Simulation summary

Sc2Ga3 in Fdd2, #43 by DFT (r2SCAN) -> bulk modulus B0 89 GPa
Pd2AgGa in P4/mmm, #123, compare: mixture by DFT (PBEsol) -> V_PBEsol 14.84 A^3/atom, formation energy calculated with the PBEsol functional -0.462 eV per atom